crystal	symmetry	case	method	remark	result
Ti-Ta-Co compound TiTaCo6	P4/mmm, no. 123	+2.4% strain applied along the [100] axis	DFT (PBEsol)	-	density of states within about 0.2 eV of the Fermi level 1.071 states/eV per atom
SrZrSe3	P63/mmc	at 2 GPa	DFT (r2SCAN)	doubtful	density of states within about 0.2 eV of the Fermi level 0.139 states/eV per atom
NbP	P-6m2	-	DFT (PBEsol)	-	density of states within about 0.2 eV of the Fermi level 0.251 states/eV per atom; shear modulus (Hill average) 119.2 GPa; Young's modulus (Hill average) 298.2 GPa; energy relative to the I41md structure 8.74 meV/atom; Poisson's ratio (Hill average) 0.251; longitudinal speed of sound in a polycrystal 7.367 km/s
In-Au-Ni-Sn compound InAuNiSn	P3m1, no. 156	-	DFT (r2SCAN)	-	density of states within about 0.2 eV of the Fermi level 0.473 states/eV per atom; mean Fermi velocity 8.055 10⁵ m/s
copper(II) selenide	P4/nmm, no. 129	(001)-plane biaxial strain: +0.8%	PBE+D3(BJ)	-	density of states within about 0.2 eV of the Fermi level 0.693 states/eV per atom; energy relative to the unstrained cell 0.455 meV/atom; mean in-plane stress, positive in tension 0.728 GPa
In	I4/mmm	-	DFT (PBEsol)	-	density of states within about 0.2 eV of the Fermi level 0.436 states/eV per atom; mean Fermi velocity 15.28 10⁵ m/s
B2 nickel monoaluminide	-	under an applied pressure of 4 GPa	DFT (LDA)	-	density of states within about 0.2 eV of the Fermi level 0.386 states/eV per atom; mean Fermi velocity 7.677 10⁵ m/s
PdNiSi (palladium nickel silicide)	P-62m, no. 189	(11-20)-plane biaxial strain: +1%	DFT (PBE)	-	density of states within about 0.2 eV of the Fermi level 0.253 states/eV per atom; energy relative to the unstrained cell 1.856 meV/atom; mean in-plane stress, positive in tension 2.158 GPa
Co-Pd-Cu compound CoPdCu	P-3m1, no. 164	(0001) plane strained biaxially by +1.5%, remaining dimensions unchanged	DFT (PBEsol)	-	density of states within about 0.2 eV of the Fermi level 0.972 states/eV per atom; spin polarisation near the Fermi level -64.09 %; largest spin moment on one atom 1.885 μB; energy relative to the unstrained cell 6.196 meV/atom
GeSc2Se2Te2	R-3m, no. 166	-	WC	-	density of states within about 0.2 eV of the Fermi level 0.828 states/eV per atom
HfTiN (hafnium titanium nitride)	Pmn21, no. 31	-	DFT (PBE)	-	density of states within about 0.2 eV of the Fermi level 0.449 states/eV per atom
In2BiBr (indium bismuth bromide)	Imm2, no. 44	(001)-plane biaxial strain: +2.25%	r2SCAN+D3(BJ)-ATM+SOC	-	density of states within about 0.2 eV of the Fermi level 0.326 states/eV per atom; mean Fermi velocity 5.754 10⁵ m/s
SbTiO3	Pm-3m	at 4 GPa	SCAN	-	density of states within about 0.2 eV of the Fermi level 0.419 states/eV per atom
CoFe7N2 (cobalt iron nitride)	P4/mmm, no. 123	-	vdW-DF-cx	-	density of states within about 0.2 eV of the Fermi level 1.121 states/eV per atom; spin polarisation near the Fermi level -45.93 %; largest spin moment on one atom 2.924 μB
Tb2BiO2 (terbium bismuth oxide)	I4/mmm, no. 139	(100)-plane biaxial strain: -3%	WC	-	density of states within about 0.2 eV of the Fermi level 2.356 states/eV per atom; spin polarisation near the Fermi level -94.32 %; largest spin moment on one atom 5.862 μB
LaYRu4Sb4 (lanthanum yttrium ruthenium antimonide)	C2/m, no. 12	-	DFT (PBE)	-	density of states within about 0.2 eV of the Fermi level 0.489 states/eV per atom
MgSn2ZnO4	Pmmm	-	DFT (PBEsol)	-	density of states within about 0.2 eV of the Fermi level 0.268 states/eV per atom
NaCl-type titanium monoboride	-	-	DFT (LDA)	-	density of states within about 0.2 eV of the Fermi level 0.616 states/eV per atom; mean Fermi velocity 5.640 10⁵ m/s
GST124	R-3m, no. 166	-1.5% strain applied along the [1-100] axis	DFT (PBEsol)	-	density of states within about 0.2 eV of the Fermi level 0.334 states/eV per atom; energy relative to the unstrained cell 0.859 meV/atom; uniaxial stress, positive in tension -0.592 GPa
Si2CGe	Pmn21, no. 31	(001)-plane biaxial strain: -1.5%	DFT (LDA)	-	density of states within about 0.2 eV of the Fermi level 0.128 states/eV per atom
VTiO4 (vanadium titanium oxide)	Cmmm, no. 65	using the GeTiO4 cell parameters	DFT (r2SCAN)	-	density of states within about 0.2 eV of the Fermi level 0.457 states/eV per atom; spin polarisation near the Fermi level 100 %; largest spin moment on one atom 0.813 μB
Pd-Au-Sn compound PdAuSn8	C222, no. 21	-	DFT (PBEsol)	-	density of states within about 0.2 eV of the Fermi level 0.390 states/eV per atom
Pt4GeSi3	R3m	-	vdW-DF-C09	-	density of states within about 0.2 eV of the Fermi level 0.236 states/eV per atom
collapsed tetragonal Ca122	-	-	DFT (LDA)	-	density of states within about 0.2 eV of the Fermi level 0.485 states/eV per atom
rock-salt titanium carbide	Fm-3m, no. 225	-	DFT (PBEsol)	-	density of states within about 0.2 eV of the Fermi level 0.150 states/eV per atom; Drude plasma energy (mean over directions) 3.605 eV; resistivity times mean free path, ρλ (mean over directions) 23.47 10⁻¹⁶ Ω m²; mean Fermi velocity 5.640 10⁵ m/s
Au-Ag-Pd-In compound AuAg2PdIn	R3m, no. 160	(0001) plane strained biaxially by -3.6%, remaining dimensions unchanged	DFT (LDA)	-	density of states within about 0.2 eV of the Fermi level 0.294 states/eV per atom
ordered PtCoSi0.5Ge1.5	Pm, no. 6	-	DFT (r2SCAN)	doubtful	density of states within about 0.2 eV of the Fermi level 0.196 states/eV per atom
PbRu2SnO6 (lead ruthenium tin oxide)	R3, no. 146	-	DFT (PBE)	doubtful: it relaxed to a cell whose proportions differ from the given one's by over 8%	density of states within about 0.2 eV of the Fermi level 0.774 states/eV per atom
Mg-Hf-Hg compound MgHfHg6	P-6m2, no. 187	-2.25% strain applied along the [0001] axis	DFT (PBE)	-	density of states within about 0.2 eV of the Fermi level 0.495 states/eV per atom; energy relative to the unstrained cell 1.455 meV/atom; uniaxial stress, positive in tension -1.043 GPa
CoZrH3 (cobalt zirconium hydride)	Cmcm, no. 63	spin polarisation off	vdW-DF2	-	density of states within about 0.2 eV of the Fermi level 0.593 states/eV per atom; energy relative to the ferromagnetic start 45.93 meV per Co atom
Ga3AsBi2	P3m1, no. 156	using the Ga3AsSb2 cell parameters	revPBE	-	density of states within about 0.2 eV of the Fermi level 0.097 states/eV per atom
NbCrAlC (niobium chromium aluminum carbide)	P63mc, no. 186	-	DFT (PBE)	-	density of states within about 0.2 eV of the Fermi level 0.540 states/eV per atom